DFT results

LAK on r²SCAN geometries predicts that a Ga atom (bonded to 4 O; 3.77 Å from the defect) at an O vacancy (charge 0; the missing O was bonded to 1 In, 1 Ga and 2 Zn; nearest metals In at 1.5 Å, Ga at 1.8 Å, Zn at 2.2 Å, Zn at 2.7 Å and Ga at 3.5 Å) in non-crystalline InGaZnO$_4$ formed by cooling at 3 kelvin per picosecond (remark: such values missed their lab check; a learned potential made the glass; includes a lasting rearrangement of the glass) has a ⁷¹Ga quadrupolar coupling constant C_Q of 15.9 MHz.